- 3C-SiC, chromium substituting for carbon, net charge +2, 2 unpaired e⁻, Cr relaxes off-site to a V-Cr_i-like complex, 1E20 defects/cc, no scattering by free electrons or holes: HSE06 (partly with r2SCAN force constants) + T-matrix and Boltzmann transport (remark: the same calculation in r2SCAN missed its lab check on dopants that give free carriers; leaves out scattering by the defect's spin or reorientation; may not be converged in the phonon mesh; from a small supercell, whose images affect the defect strongly; the force constants are rough) lattice thermal conductivity at 300 K (with only the defect's mass change) 299 W/(m K)